| Crystal | Case | Functional | Remark | Result |
|---|---|---|---|---|
| amorphous Si3N4 (NH2: 4.3 nm⁻², NH: 4.3 nm⁻²) | surface N atom (bonded to N and 2 Si; 4.0 Å below the adsorbate-free surface's top heavy atom) beside reacted XeF2 (split into Xe (with no bond to the surface) and 2 × F (on Si)), coverage 0.86 per nm² | PBEsol ΔSCF on r²SCAN+rVV10 geometries | its lab check passed, but had no case like this; one small patch, and a learned potential made the glass; the surface is metastable, as it has a lower form; other products may be lower | N 1s binding energy (referenced to the vacuum level of the adsorbate-free surface, calibrated to one measured line) 402.28 eV; ΔE_B(N 1s) relative to the substrate line 1.12 eV |
| amorphous SiO2 with 4.1 OH per nm² | N atom (in a molecule with no bond to the surface; bonded to H, C and N; donating an H bond to O) of intact adsorbed 1,2,4-triazole, coverage 0.69 per nm² | r²SCAN ΔSCF on r²SCAN+rVV10 geometries | its lab check passed, but had no case like this; one small patch, and a learned potential made the glass; the surface is metastable, as it has a lower form | N 1s binding energy (referenced to the vacuum level of the adsorbate-free surface, calibrated to one measured line) 407.38 eV |